Calculated properties

Calculations on Hf at the Ga position (Hf_Ga) in InGaZnO4 [P2/m, monoclinic] (Ga and Zn ordered in rows, charge +1, atom: O with 1 Ga at 1.90 Å, 2 Zn at 2.04 Å and 1 Hf at 2.18 Å, 2.2 Å from the defect) with PBEsol ΔSCF on r2SCAN geometries (remark: such values missed their lab check) yield an oxygen 1s core-electron binding energy minus its value at the same site in the defect-free lattice of 0.73 eV and an O 1s core-level binding energy shift relative to the average over O sites in the perfect crystal of 0.82 eV.